Computed values

Task: estimate the r2SCAN result for CoPd6Zn (space group P-6m2, hexagonal) (superlattice, 1/1 stacking) (remark: doubtful: it includes the strain energy of another functional's geometry).
Answer: heat of formation -0.14 eV atom⁻¹

Q: What does r2SCAN give for GaLaSeTe (space group Pm, monoclinic) (superlattice, 4/4 stacking)?
A: The median of the optical transition energies is 3.667 eV.

Task: estimate the r2SCAN result for Ni4SnU (space group F-43m, cubic).
Answer: electronic density of states near the Fermi level (within about 0.4 eV) 1.758 states/eV per atom

Q: What does HSE06 give for CuNi3RhTa (space group R3m, rhombohedral)?
A: The atomic volume is 12.1 Å³ per atom.